Calculated properties

Task: estimate the GGA-PBEsol result for a substitutional Al impurity at the Mg site (Al_{Mg}) in MgAuAg3 (space group #15) (1 of 6 replaced).
Answer: average DOS within approximately ±0.4 eV of the Fermi level 0.278 states/eV per atom

Task: estimate the MACE-MPA-0 (machine-learned potential) result for FeNi5 (space group #123).
Answer: mean atomic volume 11.1 Å³ per atom

Q: What does r²SCAN give for TaMoCN (space group P3m1)?
A: The average DOS within approximately ±0.4 eV of the Fermi level is 0.301 states/eV per atom.

Q: What does r²SCAN give for a sheet of InSiTe3?
A: The length of lattice vector a is 7.118 angstrom and the geometric thickness (center to center of the outermost atoms) is 3.780 angstrom.

Task: estimate the BLYP result for Sb substituting for Ta in Ta2Co (space group I4/mcm) (1 in 16) (remark: doubtful: it includes the strain energy of another functional's geometry).
Answer: ΔE_sub 1.36 eV

Q: What does HSEsol give for a substitutional As impurity at the Se site (As_{Se}) (site 2 of 4) in Ta3RuSe8 (space group #8) (1 of 16 replaced)?
A: The average DOS within approximately ±0.4 eV of the Fermi level is 0.310 states/eV per atom.

Task: estimate the DD-r²SCANH result for Cs2PbCl2IBr (space group #42).
Answer: calculated E_gap 4.49 eV

Q: What does r²SCAN give for a substitutional Mn impurity at the Ir site (Mn_{Ir}) in Sr2CaLaIr (space group #123) (1 of 6 replaced)?
A: The length of lattice vector a is 6.107 angstrom, the unit cell dimension c is 5.542 angstrom, the ⟨d⟩ from the doped site to its 6 NNs is 3.074 angstrom and the ΔV/V (per-atom volumes) is 2.054 %.

Q: What does GGA-PBEsol give for a substitutional Hf impurity at the Ca site (Hf_{Ca}) in BaCaZnIn (space group #216) (1 of 8 replaced) (remark: doubtful)?
A: The ΔE_sub is 1.37 eV.

Task: estimate the HSE result for Rb4MnBr6 (space group #167).
Answer: calculated widest gap in the density of states around EF 4.483 eV, calculated HOMO-LUMO gap 4.483 eV and largest local spin magnetic moment μ_spin 4.578 Bohr magnetons

Task: estimate the MS1 result for Hf3Ta4NbC8 (space group #10).
Answer: average DOS within approximately ±0.4 eV of the Fermi level 0.266 states/eV per atom

Q: What does rigid-ion Morse (force field) give for BaSrZr2O6 (space group #44)?
A: The highest zone-center phonon frequency of the computed cell is 944.2 1/cm.

Task: estimate the r²SCAN result for SrMgZnGe2 (space group #119).
Answer: average DOS within approximately ±0.2 eV of the Fermi level 0.253 states/eV per atom

Q: What does r²SCAN give for a substitutional Sn impurity at the Mg site (Sn_{Mg}) in MgZrRuRh (space group #99) (1 of 8 replaced)?
A: The ΔE_sub is -0.93 eV.

Task: estimate the GGA-PBEsol result for a (110) film of Zr8Sn (parent-cubic {100} orientation, thickness of about 14 Å, with replacement of the outermost zirconium by hafnium).
Answer: average DOS within approximately ±0.2 eV of the Fermi level 1.611 states/eV per atom

Q: What does r²SCAN give for a neutral Ba interstitial (Ba_{i}) in BaSr3Pd (space group #107) (25-atom cell, chemical potentials of the pure elements)?
A: The formation energy is 1.57 eV.